Computed values

Formula; Space group; Case; Functional; Remark; Result
Zr2MoAu; Fm-3m; -; r2SCAN; -; "density of states within about 0.2 eV of the Fermi energy 0.767 states/eV per atom; average band velocity magnitude at E_F 4.249 10⁵ m/s"
Ge; P-62m; -; LDA; -; density of states within about 0.2 eV of the Fermi energy 0.482 states/eV per atom
MoPd3; R-3m; -; LDA; -; "density of states within about 0.2 eV of the Fermi energy 0.981 states/eV per atom; average band velocity magnitude at E_F 4.068 10⁵ m/s"
VRh; Pm-3m; on the lattice of VCo; HSE06; -; "density of states within about 0.2 eV of the Fermi energy 0.662 states/eV per atom; spin polarisation near the Fermi level 72.85 %; maximum site-projected spin moment 1.639 Bohr magnetons"
SrCa2LaNi; P4/mmm; -0.75% biaxial strain in the (100) plane; HSE06; -; "density of states within about 0.2 eV of the Fermi energy 0.545 states/eV per atom; strain energy E_s 0.874 meV/atom; half-trace of the in-plane stress tensor (compression negative) -0.513 GPa"
Y2RhCdAl4; Amm2; -; HSE06; -; density of states within about 0.2 eV of the Fermi energy 0.264 states/eV per atom
Sr2PtZn; Amm2; -; r2SCAN; -; "density of states within about 0.2 eV of the Fermi energy 0.528 states/eV per atom; average band velocity magnitude at E_F 4.705 10⁵ m/s; intraband plasma frequency ω_p (isotropic average) 3.747 eV; direction-averaged resistivity scaling figure of merit (ρ_0λ) 20.99 10⁻¹⁶ Ω m²"
HfZrZnAg; P4mm; on the lattice of HfZrAuAg; PBEsol; -; "density of states within about 0.2 eV of the Fermi energy 0.390 states/eV per atom; average band velocity magnitude at E_F 4.891 10⁵ m/s; intraband plasma frequency ω_p (isotropic average) 3.724 eV; ħω_p,ab 4.304 eV; intraband plasma energy for polarisation parallel to the c axis 2.132 eV; direction-averaged resistivity scaling figure of merit (ρ_0λ) 19.55 10⁻¹⁶ Ω m²"
hexagonal WC; P-6m2; +4.5% shear strain between [0001] and [11-20]; vdW-DF3-opt2; -; "density of states within about 0.2 eV of the Fermi energy 0.155 states/eV per atom; average band velocity magnitude at E_F 5.266 10⁵ m/s; strain energy E_s 20.37 meV/atom; shear stress σ_s 13.80 GPa"
Sc3Rh2; P-3m1; on the lattice of Sc3Pt2; mBEEF; -; density of states within about 0.2 eV of the Fermi energy 0.775 states/eV per atom
LaCuC2; Cmcm; -; r2SCAN; -; density of states within about 0.2 eV of the Fermi energy 0.203 states/eV per atom
CuPdZnGa; F-43m; -; LDA; -; "density of states within about 0.2 eV of the Fermi energy 0.280 states/eV per atom; average band velocity magnitude at E_F 11.58 10⁵ m/s"
Rb2NaCaF6; Fm-3m; at 12 GPa; SCAN+rVV10; doubtful: a missing or small moment may come from starting with too little spin, or none; density of states within about 0.2 eV of the Fermi energy 1.718 states/eV per atom
MgPtPdGe; Pmmm; -; optB88-vdW; -; "density of states within about 0.2 eV of the Fermi energy 0.468 states/eV per atom; average band velocity magnitude at E_F 6.078 10⁵ m/s"
TaOsRh2; P4/mmm; -; PBEsol+SOC; -; density of states within about 0.2 eV of the Fermi energy 0.702 states/eV per atom
MgRh3B; P63/mmc; -; r2SCAN; -; density of states within about 0.2 eV of the Fermi energy 0.762 states/eV per atom